Simulation summary

Q: What does DFT-PBEsol give for InHfN2 [P4/mmm, #123] (1 + 1 superlattice)?
A: The electronic density of states near the Fermi level (within about 0.4 eV) is 0.272 states/eV per atom.

Q: What does r2SCAN-L give for Hf3Pt2Ni [P21/m]?
A: The electronic density of states near the Fermi level (within about 0.4 eV) is 0.688 states/eV per atom.